First-principles data

Task: estimate the LAK with a full core hole on r2SCAN geometries result for an O atom (neighbours Ga at 2.03 Å (which has 6 O), In at 2.12 Å (5 O), In at 2.18 Å (6 O), In at 2.50 Å (6 O)) in amorphous InGaZnO4 (defect-free, quenched sample 4, 1 eV broadening, energy scale calibrated to ZnO's measured peak) (remark: such values missed their lab check; a learned potential made the glass).
Answer: E_onset (O K-edge, σ = 0.25 Mb) 531.51 eV, intensity-weighted mean energy of the O K-edge absorption (528–548 eV) 538.31 eV, O K-edge XAS peak position (1st of 2 peaks) 533.0 eV and energy of the 2nd of 2 maxima in the oxygen K-edge X-ray absorption spectrum 538.7 eV